Calculated properties

Crystal & Symmetry & Case & Method & Result \\
\hline
cubic Bi$_{2}$Ir & Fm$\bar{3}$m & - & WC+SOC & near-Fermi-level density of states (DOS, window half-width ≈ 0.2 eV) 0.639 states/eV per atom; ⟨v$_{F}$⟩ 6.022 10⁵ m/s \\
hexagonal AgCu$_{6}$Ge & P$\bar{6}$m2 & - & GGA-PBEsol & mean atomic volume 12.4 A^3/atom \\
rhombohedral CsOsF$_{6}$ & R$\bar{3}$m & - & r2SCAN+rVV10 & mean atomic volume 17.7 A^3/atom \\
monoclinic Bi$_{2}$Ge$_{2}$O$_{7}$ & C2/m & at 12 GPa & HSE06 hybrid DFT & computed bandgap energy 3.41 eV \\
Ni7Al & I4/mmm & +1.5% biaxial strain in the (100) plane & SCAN & near-Fermi-level density of states (DOS, window half-width ≈ 0.2 eV) 0.877 states/eV per atom; spin polarisation in the vicinity of the Fermi level -55.88 %; highest spin moment of any atom 0.753 Bohr magnetons \\
Cu2PS4 & I-42m & +2.4% biaxial strain in the (001) plane & SevenNet-l3i5 (machine-learned potential) & mean atomic volume 20.0 A^3/atom \\
In4PbGe3Te4 & Cm & - & rVV10 & formation energy -0.13 eV per atom \\
cubic CuAg$_{3}$ & Pm$\bar{3}$m & - & r2SCAN meta-GGA & electrical resistivity at 300 K 2.5 μΩ·cm \\